DFT results

| compound | symmetry | case | method | strain energy per atom [meV/atom] | mean biaxial stress (tension positive) [GPa] |
|---|---|---|---|---|---|
| GaIn3P4 | P-4m2 | +1.6% biaxial strain in the (001) plane, other dimensions held | GFN1-xTB (tight binding) | 5.929 | 2.268 |